Simulation summary

* tetragonal ThAu₂Al₂ [P4/nmm, tetragonal]: r²SCAN ωp 4.6 eV, rms Fermi velocity 0.68 ×10⁶ m/s, electron–phonon coupling-weighted log-average phonon energy ħω_log 11 meV, Allen–Dynes root-mean-square phonon frequency ω2 18 meV, product λ⟨ω²⟩ of electron-phonon coupling strength and mean-square phonon energy 100 meV², energy below which phonons contribute 50% of the EPC constant λ 9.7 meV
* monoclinic Lu₃Y₁₃O₂₄ [C2, monoclinic]: r²SCAN convex hull distance ΔE_hull 2 meV atom⁻¹, cohesion energy 7.24 eV per atom, density 5.82 g/cm^3
* orthorhombic LiAl(CN₂)₂ [Pbcn, orthorhombic]: r²SCAN high-frequency dielectric constant ε∞ 3.48, ionic dielectric constant ε_ion 6.46, optical refractive index 1.86, n_max − n_min 0.528, reflectivity below the band gap 0.091, electronic part of the polarisability (αel) 8.53 Å³ per formula unit
* 4H-SiC [P63mc], electrons: r²SCAN + spin-orbit coupling peak τ-scaled power factor σS²/τ at 300 K 13 ×10¹⁰ W/(m K² s), peak τ-scaled power factor σS²/τ at 600 K 44 ×10¹⁰ W/(m K² s), peak τ-scaled power factor σS²/τ at 900 K 83 ×10¹⁰ W/(m K² s)
* tetragonal Zn₂MnWN₄ [I4̄2m, tetragonal]: r²SCAN and HSE06 high-frequency dielectric constant ε∞ 6.38, ionic dielectric constant ε_ion 5.94, optical refractive index 2.53, n_max − n_min 0.062, reflectivity below the band gap 0.187, electronic part of the polarisability (αel) 15.2 Å³ per formula unit
* cubic ErCu₄Ag [F4̄3m, cubic]: r²SCAN maximum phonon frequency 288 cm^-1, phonon band center 143 cm^-1, Debye temperature θD from the average phonon frequency 273 K, maximum phonon gap 0 cm^-1, zero-point energy (ZPE) 26.5 meV atom⁻¹, specific heat capacity at constant volume cV (T = 298 K) 0.271 kJ/(kg K)
* ScInTe3 [Cmc21], electrons: HSE06 + spin-orbit coupling thermopower S with 1e+18 carriers/cm³ at 300 K -544 uV/K, thermopower S with 1e+19 carriers/cm³ at 300 K -346 uV/K, thermopower S with 1e+20 carriers/cm³ at 300 K -149 uV/K, thermopower S with 1e+21 carriers/cm³ at 300 K -31 uV/K
* monoclinic HfVO₄ [C2/m, monoclinic], T/K = 300: r²SCAN+U lattice contribution to the thermal conductivity 7.5 W m-1 K-1, isotopically pure κph 7.5 W m-1 K-1, lattice thermal conductivity at a grain size of 100 nm 4.7 W m-1 K-1, lattice thermal diffusivity αL 3.1 mm²/s, isochoric heat capacity Cv 2.38 MJ/(m³ K), heat-capacity-weighted anharmonic linewidth (% of frequency) 2.3
* cubic Ca₆ZrSe₈ [Fm3̄m, cubic]: HSE high-frequency dielectric constant ε∞ 5.21, optical refractive index 2.28, n_max − n_min 0.000, reflectivity below the band gap 0.153, electronic part of the polarisability (αel) 56.1 Å³ per formula unit
* alpha-strontium pyrophosphate: r²SCAN convex hull distance ΔE_hull 0.0 meV atom⁻¹, cohesion energy 5.77 eV per atom, density 3.65 g/cm^3 [experiment: Sr2P2O7 (α, Pna21): density = 3.65 g/cm³ (X-ray)]
* erniggliite (Tl₂SnAs₂S₆), T/K = 300: r²SCAN+rVV10 median free path of the heat carriers 2.5 nm, thermal-conductivity-weighted median phonon group velocity 1.4 km s⁻¹, τ_median of heat-conducting phonons 1.7 ps
* orthorhombic K₂PtSe₂ [Immm, orthorhombic], T/K = 300: r²SCAN+rVV10 median group velocity vg of the heat carriers in the direction of maximum thermal conductivity 2.3 km s⁻¹, median τ of heat-carrying phonons along the κ_max direction 8.3 ps
* KPO3NH3 [P21/c], holes: HSE06 + spin-orbit coupling (remark: The holes are so heavy that they may hop rather than move in bands, which the calculation assumes) peak τ-scaled power factor σS²/τ at 300 K 2.4 ×10¹⁰ W/(m K² s), peak τ-scaled power factor σS²/τ at 600 K 1.6 ×10¹⁰ W/(m K² s), peak τ-scaled power factor σS²/τ at 900 K 1.2 ×10¹⁰ W/(m K² s)
* Ca4PtO6 [R-3c]: r²SCAN lattice vibrational free energy at 50 K 59 meV atom⁻¹, lattice vibrational free energy at 100 K 57 meV atom⁻¹, lattice vibrational free energy at 200 K 48 meV atom⁻¹, lattice vibrational free energy at 298 K 31 meV atom⁻¹, lattice vibrational free energy at 600 K -61 meV atom⁻¹, lattice vibrational free energy at 1000 K -238 meV atom⁻¹
* tetragonal Zn₅In₂S₈ [I4̄m2, tetragonal]: r²SCAN (remark: signs depend on the cell's orientation) ionic Pockels coefficient r13 -1.34 pm/V, ionic Pockels coefficient r51 -0.88 pm/V
* orthorhombic BaNi₂Ge [Pmmn, orthorhombic]: r²SCAN critical temperature for superconductivity with Coulomb parameter μ* = 0.10 0.00 K, critical temperature for superconductivity with Coulomb parameter μ* = 0.16 0.00 K
* tetragonal ruthenium sesquisilicide [P4̄c2, tetragonal], conduction-band electrons: r²SCAN + spin-orbit coupling (remark: The undoped crystal's own electrons and holes change the coefficient by 10 μV/K or more up to 10¹⁸ per cm³ at 600 K and up to 10¹⁹ at 900 K, and the second set's often at heavier doping and lower temperature too. Those values, of which some even have their sign reversed, hang on the gap, and on giving electrons and holes the same relaxation time. HSE06 gives these bands a gap of 0.87 eV) thermopower S with 1e+18 carriers/cm³ at 300 K -557 uV/K, thermopower S with 1e+19 carriers/cm³ at 300 K -361 uV/K, thermopower S with 1e+20 carriers/cm³ at 300 K -178 uV/K, thermopower S with 1e+21 carriers/cm³ at 300 K -73 uV/K
* half-Heusler LiAlGe: r²SCAN + spin-orbit coupling (remark: The undoped crystal's own electrons and holes change the coefficient by 10 μV/K or more up to 10¹⁸ per cm³ at 300 K, up to 10¹⁹ at 600 K and up to 10²⁰ at 900 K, and the second set's often at heavier doping and lower temperature too. Those values hang on the gap, and on giving electrons and holes the same relaxation time. r2SCAN usually makes a gap too narrow. HSE06 gives these bands a gap of 0.35 eV) S_undoped(300 K) -7 uV/K, S_undoped(600 K) 9 uV/K, S_undoped(900 K) 17 uV/K
* tetragonal Zn₂OS [I4̄2d, tetragonal], conduction-band electrons: r²SCAN + spin-orbit coupling thermopower S with 1e+18 carriers/cm³ at 900 K -427 uV/K, thermopower S with 1e+19 carriers/cm³ at 900 K -235 uV/K, thermopower S with 1e+20 carriers/cm³ at 900 K -86 uV/K
* monoclinic Au₃P₁₁ [Cm, monoclinic], T/K = 300: r²SCAN a-axis lattice thermal conductivity 1.3 W m-1 K-1, b-axis lattice thermal conductivity 0.47 W m-1 K-1, κL along c 0.63 W m-1 K-1
* hexagonal NaSm₃SiS₇ [P6₃, hexagonal]: r²SCAN frequency of the most intense Raman mode 396 cm^-1, percentage contribution of the strongest mode to the total integrated Raman intensity 26, Raman scattering efficiency S of the strongest mode 330 ×10⁻⁹ per cm per sr, total Raman scattering efficiency S 1300 ×10⁻⁹ per cm per sr, mean optical dielectric constant 6.30
* hexagonal tungsten sulfoselenide [P6̄m2, hexagonal], free holes: r²SCAN + spin-orbit coupling (remark: The undoped crystal's own electrons and holes change the coefficient by 10 μV/K or more up to 10¹⁸ per cm³ at 600 K and up to 10¹⁹ at 900 K, and the second set's often at heavier doping and lower temperature too. Those values hang on the gap, and on giving electrons and holes the same relaxation time. r2SCAN usually makes a gap too narrow. HSE06 gives these bands a gap of 0.98 eV) thermopower S with 1e+18 carriers/cm³ at 900 K 47 uV/K, thermopower S with 1e+19 carriers/cm³ at 900 K 394 uV/K, thermopower S with 1e+20 carriers/cm³ at 900 K 238 uV/K, thermopower S with 1e+21 carriers/cm³ at 900 K 87 uV/K
* TlYbS2 [R-3m]: r²SCAN net magnetization 0.0 μB per atom
* tetragonal Rb₂MnF₅ [P4/mmm, tetragonal]: r²SCAN+U Mn–F nearest-neighbor distance 1.87 Å, Rb–F nearest-neighbor distance 2.99 Å